{"compound": "Ti-Pt-Cu compound Ti₂Pt₃Cu₃", "space_group": "R32", "system": "Pd(Pt), 1 in 12", "method": "DFT (r2SCAN)", "cell parameter a [Å]": 7.021, "c [Å]": 8.017, "average distance from the impurity site to the 12 nearest atoms [Å]": 2.728, "ΔV/V (per-atom volumes) [%]": -0.275}
{"compound": "theta-TaN", "space_group": "P-6m2", "system": "Rh(Ta), 1 in 18", "method": "DFT (r2SCAN)", "cell parameter a [Å]": 2.939, "c [Å]": 2.883, "average distance from the impurity site to the 6 nearest atoms [Å]": 2.373, "ΔV/V (per-atom volumes) [%]": 0.147}
{"compound": "Li₉NS₃", "space_group": "Pm-3m", "system": "Co(Li) (8-fold site), 1 in 36", "method": "DFT (r2SCAN)", "cell parameter a [Å]": 5.484, "mean shortest interatomic distance from the doping site [Å]": 1.895, "ΔV/V (per-atom volumes) [%]": 0.006}
{"compound": "Ga₂AlAs₂Sb", "space_group": "P3m1", "system": "Si(As) (site 1 of 4), 1 in 12", "method": "DFT (r2SCAN)", "cell parameter a [Å]": 4.090, "c [Å]": 20.48, "average distance from the impurity site to the 4 nearest atoms [Å]": 2.423, "ΔV/V (per-atom volumes) [%]": -0.616}
{"compound": "cubic BaSi₂", "system": "Eu(Ba), 1 in 8", "method": "DFT (PBEsol)", "cell parameter a [Å]": 6.625, "average distance from the impurity site to the 8 nearest atoms [Å]": 3.265, "ΔV/V (per-atom volumes) [%]": -1.695}
{"compound": "La₂HfRh₄Ge₃ (lanthanum hafnium rhodium germanide)", "space_group": "P-4m2", "method": "DFT (r2SCAN)", "cell parameter a [Å]": 4.209, "c [Å]": 10.85}
{"compound": "HfZr₃O (hafnium zirconium oxide)", "space_group": "R-3m", "system": "Cl(O), 1 in 7", "method": "DFT (r2SCAN)", "cell parameter a [Å]": 6.474, "c [Å]": 7.929, "average distance from the impurity site to the 6 nearest atoms [Å]": 2.462, "ΔV/V (per-atom volumes) [%]": 2.816}
{"compound": "Ni6AuIn4Bi", "space_group": "P-6m2", "method": "DFT (r2SCAN)", "cell parameter a [Å]": 5.216, "c [Å]": 8.709}